First-principles data

Na2TiTeO6 (space group R-3) by r2SCAN+D3(BJ)-ATM => calculated direct band gap 2.731 eV
dicalcium plumbide(100) (space group Pnma), thickness t = 11.0 Å by HSE06 => calculated direct band gap 0.909 eV; vs measured: bulk Ca2Pb (PbCl2 type, Pnma): band gap = 0.46 eV
BiBO3 (space group P21/c) by PBEsol+D3(BJ) => calculated direct band gap 3.143 eV
RbMgRhCl6 (space group P312) by TM => calculated direct band gap 2.201 eV
indium tantalate (space group Cmmm) by GW (G0W0 from r2SCAN) => calculated direct band gap 4.200 eV
K6O2Se(11-20) (space group P-31m), thickness t = 3.4 Å by LDA => calculated direct band gap 1.160 eV
In5P4Sb (space group Imm2), (100) surface, 8.5 Å film by sX-LDA => calculated direct band gap 1.443 eV
InCdBr3(010) (space group Pnma), thickness t = 8.1 Å by HISS => calculated direct band gap 4.137 eV
In3Al2As3Sb2 (space group Imm2) by HISS => calculated direct band gap 1.159 eV, hole effective mass m_h* harmonically averaged over directions 0.175 m_e
platinum(IV) sulfide (space group P63mc), free-standing 2D crystal, number of layers: 1 by LDA => calculated direct band gap 1.906 eV
Na3BrI2(001) (space group Immm), thickness t = 13.3 Å by rSCAN => calculated direct band gap 3.743 eV
AgSCO3F3 (space group R-3), free-standing 2D crystal, number of layers: 1 by HSE06+D3(BJ) => calculated direct band gap 5.395 eV
Ba2AuCuAs2 (space group P-6m2), (11-20) surface, 8.8 Å film by r2SCAN+D3(BJ)-ATM+SOC => calculated direct band gap 0.701 eV
ZnGaNO(010) (space group Pmc21), thickness t = 11.2 Å by HSE12s => calculated direct band gap 2.914 eV
lithium chloride(11-20) (space group P63/mmc), thickness t = 10.6 Å by HSE12s => calculated direct band gap 7.512 eV; vs measured: bulk LiCl (NaCl structure, Fm-3m): band gap = 9.4 eV
Li3SbO4 (space group P2/c), (110) surface, 7.6 Å film by HSE06 => calculated direct band gap 3.196 eV
NaLuSe2(11-20) (space group R-3m), thickness t = 8.0 Å by sX-LDA => calculated direct band gap 2.646 eV
Bi2SO6(001) (space group C2/c), thickness t = 11.7 Å by HISS => calculated direct band gap 5.129 eV
SnH2F2 (space group P21) by HSEsol => calculated direct band gap 4.947 eV
HgZnSeTe(11-20) (space group P3m1), thickness t = 10.7 Å by HISS => calculated direct band gap 1.721 eV
GaAlN2, (010) film, about 8 Å thick by LDA => calculated direct band gap 1.669 eV
calcium metavanadate(010) (space group C2/c), thickness t = 9.8 Å by HSE12 => calculated direct band gap 5.352 eV
trigonal potassium hexahydridosilicate(11-20), thickness t = 10.6 Å by HISS => calculated direct band gap 2.923 eV
MgSnSi2O6(001) (space group C2/c), thickness t = 5.1 Å by rev-vdW-DF2 => calculated direct band gap 4.359 eV